First-principles data

Nb2V5Cu3 (P4/mmm, #123) | r2SCAN | volume 14 Å³/atom
Cu3VS3 (P2, #3) | r2SCAN+rVV10 | volume 17 Å³/atom
LaMnAsTe (I-4m2) | r2SCAN+rVV10 | volume 27 Å³/atom
MnCu3AlB (Aem2, #39) | r2SCAN | volume 12 Å³/atom
K2CuP (Cmcm) | optB86b-vdW | volume 26 Å³/atom
SrMoO3 (P6_3/mmc, #194) | r2SCAN | volume 13 Å³/atom
PtRh2Se5 (P-1, #2), spin-restricted | r2SCAN+rVV10 | volume 20 Å³/atom
CaNiMoO6 (P-1, #2) | r2SCAN+U | volume 12 Å³/atom